r2SCAN with hybrid band edges gives an amorphous Si₀.₆Nb₀.₄O₂.₂ gate dielectric on 4H-SiC (remark: a learned potential made the glass; this method failed a lab check: barrier for electrons) a conduction-edge offset (insulator relative to the semiconductor) of 0.593 eV.

r2SCAN+rVV10 with HSE06 band edges gives Pd₂Si(11-21) (P-62m) on top of AgGaTe₂(110) (I-42d) (remark: this method failed a lab check: a barrier's change between two metals on one substrate) a barrier height ΦBn of 0.51 eV and a barrier height ΦBp of 0.55 eV.

r2SCAN gives F_i at the TiSi(111)/Si(001) interface (1.12×10¹⁴ atoms/cm²) (remark: another sort of site lies lower; a nearly equal site gives another shift; an idealized interface; this method failed its lab check) a Schottky barrier height for electrons of 0.32 eV and a hole barrier height of 0.46 eV.

r2SCAN with hybrid band edges gives an amorphous Ta₀.₈Sc₀.₂O₂.₃ gate dielectric on GaN (remark: a learned potential made the glass; this method failed a lab check: barrier for electrons) a conduction-edge offset (insulator relative to the semiconductor) of 1.399 eV.

r2SCAN+rVV10 with HSE06 band edges gives a film of Sb(0001) on X1 oxyorthosilicate-type La₂SiO₅(−101) a barrier height ΦBn of 3.65 eV.

r2SCAN with hybrid band edges gives an amorphous La₀.₇Al₀.₃O₁.₅ gate dielectric on 4H-SiC (remark: a learned potential made the glass; this method failed a lab check: barrier for electrons) a conduction-edge offset (insulator relative to the semiconductor) of 0.411 eV.

r2SCAN+rVV10 with HSE06 band edges gives Ni₃N(0001) (P6₃22) on top of SrNiF₆(11-20) (R-3m) (remark: this method failed a lab check: a barrier's change between two metals on one substrate) a barrier height ΦBn of 0.49 eV and a barrier height ΦBp of 3.34 eV.

r2SCAN+rVV10 with HSE06 band edges predicts that HgIn(01-12) (R-3m) on top of Cu₂CdSnTe₄(103) (I-42m) (remark: this method failed a lab check: a barrier's change between two metals on one substrate) has a barrier height ΦBn of 0.20 eV and a barrier height ΦBp of 0.31 eV.

r2SCAN with HSE06 band edges gives a film of FeB on β-Ga₂O₃(100) (remark: this method failed its lab check) a barrier height ΦBn of 0.32 eV and a barrier height ΦBp of 3.87 eV.

r2SCAN+rVV10 with HSE06 band edges gives Tl(10-10) (P6₃/mmc) on top of SrSiO₃(11-1) (C2/c) (remark: this method failed a lab check: a barrier's change between two metals on one substrate) a barrier height ΦBn of 2.04 eV and a barrier height ΦBp of 4.42 eV.

r2SCAN with HSE06 band edges gives a film of ZrNi₂Si₂ on Si(110) (remark: this method failed its lab check) a barrier height ΦBn of 0.51 eV and a barrier height ΦBp of 0.61 eV.

r2SCAN with HSE06 band edges predicts that Mo2B on GaAs(110) (remark: this method failed its lab check) has a barrier height ΦBn of 0.53 eV and a barrier height ΦBp of 0.69 eV.